DFT results

Within DFT-r2SCAN, LaIrGe2 in Immm, no. 71 is found to have a Vzz at the Ir nucleus of -16.5 ×10²¹ V/m², an asymmetry parameter of the electric field gradient at Ir of 0.93, a magnitude of the Ir quadrupole coupling constant of 325 MHz and a maximum iridium nuclear quadrupole resonance (NQR) frequency of 184 MHz.

Within DFT-r2SCAN, Fe2Ni2Pd2Pt in C2/m, no. 12 is found to have a Vzz at the Pt nucleus of 5.63 ×10²¹ V/m² and an asymmetry parameter of the electric field gradient at Pt of 0.73.

Within DFT-r2SCAN, SrCaIr2Si2 in P4mm, no. 99 is found to have a Vzz at the Ir nucleus of 6.50 ×10²¹ V/m², an asymmetry parameter of the electric field gradient at Ir of 0.36, a magnitude of the Ir quadrupole coupling constant of 128 MHz and a maximum iridium nuclear quadrupole resonance (NQR) frequency of 65.5 MHz.

ScAuSi in P-62m, no. 189 was studied in DFT-r2SCAN, where its Vzz at the Au nucleus equals -9.85 ×10²¹ V/m² and its asymmetry parameter of the electric field gradient at Au equals 0.89.

Within DFT-r2SCAN, NbIr3Al2 in P4/mmm, no. 123 is found to have a Vzz at the Nb nucleus of -0.33 ×10²¹ V/m², a magnitude of the Nb quadrupole coupling constant of 2.56 MHz and a maximum niobium nuclear quadrupole resonance (NQR) frequency of 0.427 MHz.

Within r²SCAN+rVV10, Ba3CuAu in C2/m is found to have a Vzz at the Au nucleus of -6.99 ×10²¹ V/m² and an asymmetry parameter of the electric field gradient at Au of 0.67.

Within DFT-r2SCAN, VAu4 in I4/m, no. 87 is found to have a Vzz at the Au nucleus of -4.32 ×10²¹ V/m² and an asymmetry parameter of the electric field gradient at Au of 0.06.

Within DFT-r2SCAN, Pd2PtCd in Cmmm is found to have a Vzz at the Pt nucleus of 6.19 ×10²¹ V/m² and an asymmetry parameter of the electric field gradient at Pt of 0.45.